Simulation summary

Formula, Symmetry, Case, Functional, Remark, Result
CsKBi2O5, P1, -, PBEsol, -, average distance between K and its 6 nearest neighbours 2.951 Å
Hf4CuGaC2, P-6m2, -, r2SCAN, -, atomic volume 15.8 Å³/atom
wurtzite-stannite ZnCu2SiS4, -, -, r2SCAN+D3(BJ), -, E_form -0.73 eV atom⁻¹
In2Ga2S2TeSe, Pm, -, PBEsol, doubtful, cell parameter a 4.692 Å
WSnO4, Pnna, +2.25% biaxial strain in the (100) plane, HSE06, -, longest Sn bond length in the first coordination shell 2.386 Å; lattice strain perpendicular to the (100) planes -1.104 %
Zn6SeS5, P31m, -, PBEsol, -, atomic volume 19.7 Å³/atom
magnesium sesquicarbide, C2/m, -, DD-RSH-CAM, -, computed direct band gap 3.506 eV
Ag2SiS3, Cc, -, r2SCAN, -, softest optical mode frequency at q = 0 (negative if unstable) 21.99 cm^-1; average ε_∞ 6.229; n_∞ (orientational average) 2.496
3R-tantalum diselenide, -, -, r2SCAN+D3(BJ), without LO-TO splitting, highest optical phonon frequency at Γ 255 cm^-1
SnVSe2Te2, P3m1, -, r2SCAN+rVV10, -, softest optical mode frequency at q = 0 (negative if unstable) 12.19 cm^-1
Bi2ScAlO6, R3, (0001)-plane biaxial strain: -0.75%, LDA, -, atomic volume 11.8 Å³/atom
AlB2-type chromium diboride, -, -, MS-B86bl, -, net magnetization 0.65 Bohr magnetons per atom